| formula | space group | method | result |
|---|---|---|---|
| SrCu(CO3)2 | P-1, No. 2 | r2SCAN+U | atomic volume 11.8 Å3/atom |
| Mn2Rh3Sb | P-3m1, No. 164 | r2SCAN | formation energy -0.53 eV per atom |
| KAgPtF6 | P-31c, No. 163 | r2SCAN shifted to the HSE06 gap | static refractive index n(0) 1.71; electronic dielectric constant 2.91; index of refraction n for 589 nm light 1.75; Δn (long-wavelength limit) 0.042; Δn(589 nm) 0.048; Vd 23 |
| ordered Pd2Ge0.5Si0.5 | Pnma, No. 62 | r2SCAN | formation energy -0.62 eV per atom |